DFT-PBE predicts that a 2D sheet of Bi2Sb4Se6Te3 has an EA of 4.81 eV.
DFT-PBE gives Ti2CdPb (space group Pmmm) (-0.75% (001) biaxial strain) a mean density of states in a window of roughly ±0.2 eV centred on EF of 0.859 states/eV per atom, a mean magnitude of the group velocity on the Fermi surface of 2.995 10⁵ m/s, a strain energy Es of 1.226 meV per atom and an average of the two in-plane principal stresses (tension taken as positive) of -1.300 GPa.
DFT-PBE predicts that ScTaC2 (space group R-3m) has a mean density of states in a window of roughly ±0.4 eV centred on EF of 0.156 states/eV per atom.
PBE+U predicts that K3MgNi2F9 (space group P4/mmm) has a lattice parameter a of 4.063 angstrom and a lattice constant c of 12.17 angstrom.
DFT-PBE predicts that ordered CdS0.2Te0.8 (space group I4/mmm) (P = 1.5 GPa) has a mean density of states in a window of roughly ±0.2 eV centred on EF of 0.343 states/eV per atom.
GLLB-SC predicts that alpha-gallium sesquioxide (space group R-3c) ([0001] axis strained uniaxially by -1%) has a direction-averaged hole mass mh (harmonic mean) of 1.563 mₑ.
DFT-PBE predicts that Bi3AsO7 (space group P-1) (+0.5% (001) biaxial strain) has a mean atomic volume of 14.9 A^3/atom.
When NiFeSb (F-43m) is measured, the saturation moment per atom is 0.787 μB (C1_b half-Heusler). DFT (LDA) gives NiFeSb (space group F-43m) (remark: not the ground state) a total magnetic moment per atom of 1.16 μ_B/atom.
BLYP gives Au (space group Im-3m) a mean magnitude of the group velocity on the Fermi surface of 14.23 10⁵ m/s.
SevenNet-l3i5 (machine-learned potential) predicts that Hf2W2AlC3 (space group P-3m1) (+3% biaxial strain in the (0001) plane, other dimensions held) has a strain energy Es of 28.55 meV per atom and an average of the two in-plane principal stresses (tension taken as positive) of 10.91 GPa.
DFT-PBE predicts that MgTaHg6 (space group P-6m2) has a mean density of states in a window of roughly ±0.2 eV centred on EF of 0.472 states/eV per atom.
DFT-r2SCAN gives TaMo3N4 (space group P2/m) ([001] axis strained uniaxially by +0.75%) a computed VBM–CBM gap of 0.00 eV.
DFT-PBEsol gives NaLiNb2O6 (space group R3) (P = 2 GPa) a lattice parameter a of 5.302 angstrom, a lattice constant c of 13.73 angstrom, a ρ_calc of 4.647 g cm⁻³, a mean NN distance of 1.952 angstrom and a relative volume change of -1.768 %.
DFT-PBE gives WMoN2 (space group P-3m1) (-4.5% uniaxial strain along [1-100]) a mean density of states in a window of roughly ±0.2 eV centred on EF of 0.468 states/eV per atom, a mean magnitude of the group velocity on the Fermi surface of 7.003 10⁵ m/s, a strain energy Es of 34.57 meV per atom and an axial stress under uniaxial loading (tensile positive) of -24.19 GPa.
r2SCAN+rVV10 gives Ti4Ta2CN (space group P-3m1) a mean density of states in a window of roughly ±0.2 eV centred on EF of 0.944 states/eV per atom.
DFT-PBE gives Sn2GeSi3N8 (space group Pm) (-3% biaxial strain in the (010) plane) a computed VBM–CBM gap of 2.07 eV.